Crystal & Symmetry & Case & Method & Result \\
\hline
Ti2Zr2SiGe & Amm2 & 1 + 1 superlattice & LDA & density of states within about 0.4 eV of the Fermi level 1.125 states/eV per atom \\
Cu$_{2}$PtNiCo$_{4}$ & P2/m & SL with (m, n) = (1, 1) & PBEsol & volume 11 Å³ per atom \\